1. PbCdBr2I2 (space group C2/m), +2.25% shear strain between [010] and [001]: HISS calculated E_g 3.76 eV
2. PbSnSr2O6 (space group Cm): vdW-DF alloy formation enthalpy from the C2/m parent compounds SrSnO3 and SrPbO3 2.616 meV atom⁻¹
3. CrNbC2 (space group P4/mmm): r²SCAN+rVV10 volume 10.4 Å³/atom
4. Al4Ga2Sb3As3 (space group Pmm2): revTPSS (remark: doubtful: it includes the strain energy of another functional's geometry) enthalpy of formation -0.20 eV/atom